Simulation summary

orthorhombic CaTi2O5 (space group Pbam); r²SCAN; E_f: -3.41 eV/atom
gamma-ZrH, (101) surface plane; BEEF-vdW, on RPBE's structures; O adsorption energy (BEEF-vdW): -3.55 eV